KSnS3 [P-1], -1.5% biaxial strain in the (001) plane
functional: DFT (PBEsol)
energy relative to the unstrained cell: 1.088 meV/atom
mean in-plane stress, positive in tension: -0.427 GPa

Al4 Fe1 Ru3 [P4/mmm, no. 123], keeping the FeNi3Al4 lattice
functional: DFT (r2SCAN)
remark: without LO-TO splitting
highest zone-center phonon frequency: 404 cm⁻¹

As1 B1 O4 [F-43m, no. 216], keeping the BNbO4 lattice
functional: DFT (PBEsol)
remark: doubtful: two programs disagree under PBEsol
static dielectric constant: 15.0

Cd1 Mg2 O5 Zn2 [R-3m, no. 166], +1.5% strain applied along the [1-100] axis
functional: DD-r2SCANH
calculated band gap: 3.95 eV

As1 Cl1 Sr2 [R-3m, no. 166], +1% equibiaxial strain in (0001)
functional: DFT (r2SCAN)
remark: without LO-TO splitting
highest zone-center phonon frequency: 164 cm⁻¹

ScLa [P-3m1]
functional: DFT (PBEsol)
density of states within about 0.2 eV of the Fermi level: 1.664 states/eV per atom
mean Fermi velocity: 2.075 10⁵ m/s
Drude plasma energy (mean over directions): 3.519 eV
Drude plasma energy (in the basal plane): 3.594 eV
Drude plasma energy (along c): 3.366 eV
resistivity times mean free path, ρλ (mean over directions): 12.55 10⁻¹⁶ Ω m²

Bi1 In1 S3 [Cmc21, no. 36]
functional: MACE-MPA-0+D3(BJ) (machine-learned potential)
lowest optical phonon at the zone centre (negative if imaginary): 20.96 cm⁻¹

BaCrF6 [R-3]
functional: DFT (PBEsol)
density: 3.288 g/cm³
mean distance to the nearest neighbour: 1.917 Å
lattice constant a: 5.935 Å
lattice constant c: 15.06 Å
mean distance from the Ba site to its 6 nearest neighbours: 2.573 Å